crystal, functional, remark, closest Ru separation at the energetically most favourable adsorption site [Å], z_ad − z_top(clean) at the lowest-energy site [Å], Bader partial charge at the energetically preferred site [e], "adatom local spin magnetic moment, magnitude, by Hirshfeld analysis at the energetically most favourable site [μB]"
single Mo adatom on Ru(0001) with Ir in a quarter of its top layer, r2SCAN+rVV10, the added element's arrangement is assumed, 2.30, 1.73, 0.60, 0.00